Simulation summary

Task: estimate the r2SCAN result for InP (F4̄3m, cubic) (under uniaxial compression along [111], all other stress components relaxed).
Answer: bond distance r_In–P (bond stretched most by the load, compressive strain 10%) 2.544 Å, bond distance r_In–P (bond stretched most by the load, compressive strain 12%) 2.545 Å, bond distance r_In–P (bond stretched most by the load, compressive strain 14%) 2.547 Å, bond distance r_In–P (bond stretched most by the load, compressive strain 16%) 2.550 Å, bond distance r_In–P (bond stretched most by the load, compressive strain 18%) 2.557 Å and bond distance r_In–P (bond stretched most by the load, compressive strain 20%) 2.564 Å

Task: estimate the PBE0-D3(BJ)//ωB97X-D3(BJ) result for the gas-phase dissociative ionization e⁻ + Zr(OtBu) → Zr + OtBu⁺ (rearranged) + 2 e⁻ (remark: not checked against measurements; an atom's spin-orbit lowering may be too small).
Answer: thermochemical threshold at 0 K 10.77 eV